Calculated properties

Zr₂PdNiCu₂Ga₂ (P4̄m2), Ni(Ga)⁰ center, 32-atom supercell, elemental reference states by HSE06 (remark: doubtful: it includes the strain energy of another functional's geometry) => ΔEf 1.68 eV